PET-MAD-S 1.6 (machine-learned potential) run on Hf2TiC3 (Cmmm) finished: arithmetic mean of the Voigt and Reuss shear moduli = 177.3 GPa, Young's modulus E in the Hill approximation = 420.4 GPa
PET-OMAD-S (machine-learned potential) run on Mg₅Ge (R32), Zn replacing Mg (next to 3 Ge and 9 Mg), substitution level 1/20 finished: energy of substitution = 0.0 eV
DFT (PBEsol) run on Ga3PAs2 (Imm2), neutral As-on-Ga antisite (next to 2 As and 2 P), 30-atom cell, from the pure elements finished: formation energy = 2.2 eV
DFT-LDA run on NiSnO₂Cl₂ (Pmm2), nanosheet, 1 layer thick finished: net spin moment = 0.3 μB/atom
DFT-LDA run on K₃Ta₂NbO₉ (P3̄m1), neutral missing Ta atom, 30-atom simulation cell finished: net spin magnetic moment per cell = 5 μ_B, maximum atom-resolved spin moment = 0.955 μ_B
DFT (PBE) run on fcc Ti finished: electronic density of states near the Fermi level (within about 0.2 eV) = 1.640 states/eV per atom, Fermi velocity averaged over the Fermi surface = 3.557 10⁵ m/s
PET-OMat-S (machine-learned potential) run on WMoTe4 (P-6m2), neutral Te-on-W antisite, 24-atom cell, from the pure elements (remark: doubtful: it includes the strain energy of another functional's geometry) finished: formation energy = 3.0 eV
revTPSS run on α-quartz BeF₂, (0001)-oriented surface, 10.6 Å thick finished: E_vac − E_CBM = 2.2 eV
PET-OMat-S (machine-learned potential) run on TiMo₂TaS₈ (Pmm2), neutral missing Mo atom (site 2 of 2), 24-site supercell, all Δμ = 0 relative to the elemental phases (remark: doubtful: it includes the strain energy of another functional's geometry) finished: formation energy = 5.7 eV
PBE+D3(BJ) run on 2H-SnS2 (P-3m1), sheet, 4 layers (remark: doubtful: differences from other cells or methods may come from unequal k-meshes, smearings or other settings) finished: electron band mass = 0.39 m0
optB88-vdW run on MoSeTe (Pmma), Bi replacing Mo (next to 2 Se and 4 Te), substitution level 1/8 (remark: doubtful: the moment doesn't fit the electron count, so bands are partly filled on this k-mesh) finished: theoretical gap between the highest occupied and lowest unoccupied levels = 0.000 eV
r2SCAN meta-GGA run on LiAl₅O₈ (Pmna), neutral missing O atom (site 2 of 3), 28-site supercell, all Δμ = 0 relative to the elemental phases (remark: doubtful: it includes the strain energy of another functional's geometry) finished: formation energy = 7.2 eV
DFT (PBEsol) run on Fe₄Ni (C2/m) finished: net spin moment = 2.1 μB/atom [lab value: Fe0.8Ni0.2 (alloy): saturation moment per atom = 2.22 μB]
HSE06@PBE run on LiMgAs (F-43m) finished: theoretical VBM–CBM gap = 2.0 eV
DFT (PBEsol) run on Li2Ag5 (C2/m), (001) surface, 8.6 Å film finished: electronic density of states near the Fermi level (within about 0.2 eV) = 0.350 states/eV per atom
LAK run on NaBeAs (P63/mmc), (11-20) surface, 7.6 Å film finished: E_vac − E_VBM = 4.8 eV